CuIrS2 [C2/m], (100) surface, 17.5 Å film; HSE06; mean nearest-neighbour (NN) spacing: 2.293 Å; z_max − z_min of the slab's atomic positions: 16.76 Å; min. internuclear distance: 2.198 Å
HfZr₃TiN₅ [I4mm, #107], O_N center (next to 1 Hf, 1 Ti and 4 Zr), O doping level: 20%; PBEsol+DMFT; largest long-lived d-shell local moment in the paramagnetic state: 0.195 μB; largest equal-time local magnetic moment of any d shell: 1.479 μB
InAl₄N₂P₃ [R3m, #160], As_P center (site 2 of 3), As doping level: 8.33%; PBEsol; calculated energy separation between the highest filled and lowest empty states: 0.000 eV
MgScPtCu [F-43m, #216], V_Cu⁰ center, vs. pure elements, 32 atoms/cell; PET-MAD-S 1.6 (machine-learned potential); formation energy E_f: 0.21 eV
Ni3Zn3Ga [R-3m]; PBEsol; calculated band gap Eg: 0.00 eV
VPd₆Cu₂ [C2/m, #12]; SevenNet-l3i5 (machine-learned potential); compression modulus: 160 GPa
MnPd₁₄Cu [P4/mmm, #123], Pt_Pd center (site 4 of 5), substituted fraction x = 1/28; r2SCAN+rVV10; ΔE_sub: -0.17 eV
Sc2Pt2In [P4/mbm], neutral Sc vacancy, 30-atom cell, from the pure elements; PBEsol; formation energy E_f: 3.58 eV